DFT results

- BeCdSi2P4 (space group No. 82): AMSET without the carriers' screening of phonons (r2SCAN's bands fitted to HSE06's, with spin-orbit coupling) polar optical phonon (POP) fraction of intrinsic hole scattering at 600 K 86 %, AMSET peak σS² along the most favorable axis divided by σS² along the least favorable axis at equal p-type doping and 600 K 1.1, maximum p-type power factor along the best axis at 600 K from AMSET 40.0 μW/(cm K²), p-type conductivity at p = 10¹⁹ cm⁻³ and 600 K (AMSET) 67 S/cm, μh (p = 10¹⁹ cm⁻³, 600 K, AMSET) 42 cm²/Vs
- SrCuScTe3 (space group Cmcm): AMSET without the carriers' screening of phonons (r2SCAN's bands fitted to HSE06's, with spin-orbit coupling) polar optical phonon (POP) fraction of intrinsic hole scattering at 600 K 99 %, AMSET peak σS² along the most favorable axis divided by σS² along the least favorable axis at equal p-type doping and 600 K 2.3, maximum p-type power factor along the best axis at 600 K from AMSET 10.6 μW/(cm K²), p-type conductivity at p = 10¹⁹ cm⁻³ and 600 K (AMSET) 43 S/cm, μh (p = 10¹⁹ cm⁻³, 600 K, AMSET) 27 cm²/Vs
- stannite-type Cu2CdSiTe4: AMSET without the carriers' screening of phonons (r2SCAN's bands fitted to HSE06's, with spin-orbit coupling) polar optical phonon (POP) fraction of intrinsic hole scattering at 600 K 92 %, AMSET peak σS² along the most favorable axis divided by σS² along the least favorable axis at equal p-type doping and 600 K 1.1, maximum p-type power factor along the best axis at 600 K from AMSET 26.2 μW/(cm K²), p-type conductivity at p = 10¹⁹ cm⁻³ and 600 K (AMSET) 96 S/cm, μh (p = 10¹⁹ cm⁻³, 600 K, AMSET) 60 cm²/Vs
- ordered Ta0.5Nb0.5O2 (space group No. 12): AMSET without the carriers' screening of phonons (r2SCAN's bands fitted to HSE06's, with spin-orbit coupling) polar optical phonon (POP) fraction of intrinsic hole scattering at 600 K 79 %, AMSET peak σS² along the most favorable axis divided by σS² along the least favorable axis at equal p-type doping and 600 K 6.8, maximum p-type power factor along the best axis at 600 K from AMSET 7.0 μW/(cm K²), p-type conductivity at p = 10¹⁹ cm⁻³ and 600 K (AMSET) 2 S/cm, μh (p = 10¹⁹ cm⁻³, 600 K, AMSET) 1 cm²/Vs